Simulation summary

compound, space group, case, theory, result
orthorhombic GaInTe2, "I222, #23", "(001) in-plane biaxial strain of -4.5%, no out-of-plane cell relaxation", DFT (PBE), average nearest-neighbor distance 2.856 Å; minimum first-shell distance around Te 2.672 Å; first-shell Te bond distance (max.) 2.820 Å
AgCuPdSn, R3m, on the lattice of AgCuNiSn, DFT (PBEsol), average nearest-neighbor distance 2.606 Å; average distance from the Pd site to its 14 nearest neighbors 2.863 Å